DFT (LDA) gives ordered LiCl0.5I0.5 (I-42d, No. 122) ((001) plane strained biaxially by -1.5%) a calculated band gap of 4.53 eV.